First-principles data

ordered Mg$_{0.75}$Cd$_{0.25}$Te (P-43m, no. 215), Sc$_{Cd}$ center, alloy with an ordered atomic arrangement by DD-RSH-CAM => shortest Sc–Te separation, defect charge 0 2.90 Å, Δr(Sc) from the lattice site, q = 0 0.01 Å